DFT results

HfO2 in Pca21, F on O's site next to Mg on Hf's site, charge 0, spin 1/2, on the O site with 3 Hf at a mean 2.10 Å, about C1 symmetry, nucleus: Mg with 6 O at 2.08 to 2.30 Å and 1 F at 2.33 Å, part of the defect, 2.1 Å from the atom with the most spin by hybrid DFT (HSE06) (remark: this charge is never the stable one; the electron may be partly the host's own) => magnesium-25 quadrupole coupling constant eQV_zz/h 8.81 MHz, η$_Q$ 0.23, atomic spin population (Voronoi partitioning) -0.005 electrons, site-projected net spin of s character (PAW sphere) -0.001 electrons, l = 1 component of the spin population in the atom's PAW sphere -0.001 electrons